Calculated properties

polar orthorhombic (Pca21) ZrO2 with La on 6.25% of the cation sites and compensating vacancies on 1.56% of the O sites, stress-free, one quasi-random Zr30La2O63 cell | PBEsol (remark: not checked against measurements) | mean optical permittivity: 5.46
TiN(111) terminated by a full O overlayer where the next N plane would sit, with one H per three O, tricarbonyl(cycloheptatriene)molybdenum adsorbed, 0.93 nm² of surface per supercell | optB88-vdW//r2SCAN+rVV10 (remark: not checked against measurements) | molecular adsorption energy (negative if bound): -1.06 eV